First-principles data

## Ho3Os (Pnma), Mössbauer hyperfine parameters of 189Os
r2SCAN results
osmium isomer shift δIS (rel. to Ir-189 source): -2.32 mm/s